DFT results

Q: What does r2SCAN+rVV10 give for Sr2OIF (space group Cmme)?
A: The computed least direct gap is 3.50 eV.